2H-aluminum nitride, Mo substituting for Al, charge 0, spin 1/2, about Cs symmetry, nucleus: Al with 4 N at 1.87 to 1.91 Å, 2.84 Å from the atom with the most spin, mean of 2 alike by r²SCAN on HSE06 geometries (remark: the ground state is unsure; the isotropic part lacks core polarization) -> isotropic hyperfine parameter a for ²⁷Al 18.8 MHz, ²⁷Al anisotropic hyperfine constant b (A∥ = a + 2b) 0.86 MHz